Crystal & Space group & System & Functional & Softest optical mode frequency at q = 0 (negative if unstable) [cm^-1] & Tr(κ$_{L}$)/3 at 300 K [W m⁻¹ K⁻¹] & Lattice thermal conductivity perpendicular to the c axis at 300 K [W m⁻¹ K⁻¹] & Isotropic average of the lattice thermal conductivity tensor at 300 K in the absence of isotopic disorder [W m⁻¹ K⁻¹] \\
\hline
Ga$_{2}$AlN$_{3}$ & I$\bar{4}$m2, No. 119 & +0.8% uniaxial strain along [110] & PBEsol & 173.1 & 112.3 & 129.3 & 122.3 \\